First-principles data

When gaseous CH2C(NH2)NH2 (10 Pa in 100 Pa of N2) is calculated with unimolecular rate theory on PBE0-D3(BJ) (remark: the same calculation in ωB97M-V missed its lab check on main-group rates; faster routes may be missing), the log10 of the upper-bound overall first-order rate of one-step unimolecular decomposition in s⁻¹ at 100 °C is -31.5, the log10 of the upper-bound overall first-order rate of one-step unimolecular decomposition in s⁻¹ at 200 °C is -21.2, the log10 of the upper-bound overall first-order rate of one-step unimolecular decomposition in s⁻¹ at 300 °C is -14.5, the log10 of the upper-bound overall first-order rate of one-step unimolecular decomposition in s⁻¹ at 400 °C is -9.7 and the temperature where the upper bound to the summed rate of one-step unimolecular decomposition pathways equals 0.01 s⁻¹ is 670 °C.

When wz-ZnO with a cation-site Mg concentration of 16.7% ((0001) film at -2% biaxial strain, one quasi-random Zn40Mg8O48 cell) is calculated with LDA (remark: not checked against measurements), the clamped static relative permittivity perpendicular to the c axis is 8.11 and the static dielectric constant parallel to c at constant strain, ε∥^S is 8.73.

When the gas-phase dissociative electron attachment e⁻ + SeHF → SeF⁻ + H is calculated with ωB97M-V//ωB97X-D3(BJ) (remark: not checked against measurements), the thermodynamic threshold (T = 0 K) is 0.82 eV.

We ran vdW-DF2 on atomic F adsorbed on bare Ag(111) (coverage 0.87 per nm²) (remark: the same calculation in r2SCAN+rVV10 missed its lab check) and found that its ΔE_ads (negative means binding) is -3.72 eV and its adsorption energy per half F₂ molecule consumed, free F₂ as reference is -2.81 eV.

When SiHOC(CH₃)(CHC(CH₃)(O))/NiSi(111) (Ni/Si termination) is calculated with rev-vdW-DF2, the shortest adsorbate-to-substrate O–Si bond distance is 1.69 Å, the shortest adsorbate-to-substrate C–Si bond distance is 2.04 Å, the shortest Si(adsorbate)–Si(surface) bond length is 2.39 Å, the maximum C-C bond length within the adsorbate is 1.54 Å, the longest intra-adsorbate C-O bond length is 1.45 Å and the O–Si bond distance in the adsorbate is 1.66 Å.

When the surface reaction CH₃C(CH₂)OH_ads → CH₃C(CH)OH_ads + H_ads on single-crystal Ir(211) is calculated with optB88-vdW//rev-vdW-DF2 (remark: the same calculation in rev-vdW-DF2 missed its lab check), the energy barrier for the surface reaction from the adsorbed initial state is 0.37 eV and the transition-state level on the energy profile, with the gas-phase reactant as zero is -1.70 eV.

We ran r2SCAN+rVV10 on a shorted capacitor of wurtzite GaN (0001) between N-ended HfN(111) electrodes (8 cation planes thick, rock-salt HfN strained to fit the film, abrupt single-domain model) (remark: not checked against measurements; an electrode reconstructed; a band edge is near the Fermi level in r2SCAN+rVV10, so carriers may spill into the film) and found that its normalized out-of-plane polarization P/P_bulk in the middle of the film is 101 %.

We ran r2SCAN on HSE06 geometries on the Fe interstitial in m-hafnium(IV) oxide (charge +1, spin 3/2, about Ci symmetry, nucleus: O with 1 Fe at 2.01 Å and 3 Hf at 2.09 to 2.18 Å, 2.01 Å from the atom with the most spin, mean of 2 alike) (remark: in a test radical the isotropic part was over 25% off the all-electron value) and found that its ¹⁷O isotropic hyperfine coupling constant is -11.1 MHz and its uniaxial hyperfine constant b of the oxygen-17 nucleus (A∥ = a + 2b) is -2.03 MHz.

When an O atom (neighbours Ga at 1.82 Å (which has 4 O), Zn at 1.96 Å (5 O), Ga at 2.01 Å (5 O), Zn at 2.28 Å (4 O); 3.37 Å from the defect) at interstitial H (charge -1; as H on metal; nearest metals In at 1.8 Å, Zn at 2.2 Å, Zn at 2.9 Å, Zn at 2.9 Å and Ga at 3.1 Å) in In-Ga-Zn oxide (amorphous, 1:3:2 metal atomic ratio) is calculated with HSE06 on r2SCAN geometries (remark: such values missed their lab check; a learned potential made the glass; usually not the lowest form at this charge; includes a lasting rearrangement of the glass), the ¹⁷O quadrupolar coupling constant C_Q is 3.97 MHz and the quadrupolar asymmetry parameter ηQ is 0.62.

When the reaction O-H* + WCl5 → O-WCl4* + HCl (first ligand exchange) on α-cristobalite SiO₂(101) terminated by 4.9 non-geminal single silanol groups per nm² (1.63 nm² cell) is calculated with rev-vdW-DF2//r2SCAN+rVV10 (remark: not checked against measurements), the energy of reaction between isolated reactants and isolated products is -0.53 eV, the energy change from separated reactants to products still adsorbed on the surface is -1.02 eV and the E_des of the gaseous product is 0.49 eV.

We ran PBEsol on an isolated Au adatom on single-layer WSe₂ (remark: the same calculation in r2SCAN+rVV10 missed its lab check on barriers) and found that its hopping diffusion barrier E_hop along the lowest-barrier direction is 0.102 eV.

When tricarbonyl(2,3-dimethylbutadiene)ruthenium adsorbed on a full inhibitor layer of acetic acid (bound by AcOH + NH2* → C2H3O2* + NH3; 4.3 per nm²) on amorphous Si₃N₄ with 4.3×10¹⁴ cm⁻² NH₂ and 4.3×10¹⁴ cm⁻² NH (1.16 nm² cell) is calculated with rev-vdW-DF2//r2SCAN+rVV10 (remark: not checked against measurements; one patch of a glass that a learned potential made; the slab has a lower form), the adsorption energy for molecular (undissociated) adsorption, negative if favorable is -0.61 eV.

We ran r2SCAN-D4//ωB97X-D3(BJ) on the gas-phase dissociative ionization e⁻ + GeH3Et → GeH3⁺ + C2H5 + 2 e⁻ (remark: not checked against measurements) and found that its thermodynamic threshold (T = 0 K) is 11.03 eV.

We ran r2SCAN+rVV10//rev-vdW-DF2 on the reaction SiH2I* → SiH2* + I* on Si-terminated NbSi2(10-12) (remark: not checked against measurements; a bond is so stretched that an adsorbate may be little more than its pieces) and found that its ΔE of reaction with adsorbates at infinite separation is -0.59 eV.

We ran r2SCAN+rVV10 on the reaction NH3(g) → NH2* + H* (dissociative adsorption; NH2 goes to the Si atom and H to the Ge atom) at the two atoms of one dimer (bare Si and bare Ge) on otherwise H-covered Si(001)-2×1 (2.36 nm² cell) and found that its interatomic distance of the newly created N-Si bond in the reaction product is 1.72 Å and its interatomic distance of the newly created H-Ge bond in the reaction product is 1.54 Å.

When the reaction MoO2Cl2(g) + 3 CH3CH(CH3)OH(g) → Mo(s) + 3 CH3C(CH3)O(g) + 2 HCl(g) + 2 H2O(g) is calculated with ωB97M(2) with measured sublimation enthalpies (remark: the same calculation in ωB97M-V missed its lab check), the ΔrH(298 K) is 1.63 eV.